Simulation summary

Crystal  System  Method  N(E) within ~0.4 eV of EF [states/eV per atom]
C15 yttrium dialuminide  neutral B at an interstitial site, 24-atom cell  PBEsol  0.423